First-principles data

[LAK on r2SCAN geometries] a-InGaZnO4 (low density, 5.53 g/cc), In atom (neighbours O at 2.08, 2.13, 2.13, 2.22 and 2.39 Å; nearest metal Zn at 3.13 Å; 2.81 Å from the defect) at an O vacancy holding one H (charge 0; as H on metal; the missing O was bonded to 3 In and 1 Ga; nearest metals In at 1.9 Å, Zn at 2.1 Å, In at 2.3 Å, Ga at 3.0 Å and Ga at 3.5 Å) (remark: not checked against measurements; a learned potential made the glass; the isotropic part lacks core polarization; this form is never the stable one in HSE06): Fermi contact term for ¹¹⁵In = 271 MHz, ¹¹⁵In HFCC (smallest-magnitude principal component) = 265 MHz, ¹¹⁵In A-tensor principal value (middle by absolute value) = 265 MHz, principal hyperfine parameter Aii of ¹¹⁵In (largest in magnitude) = 284 MHz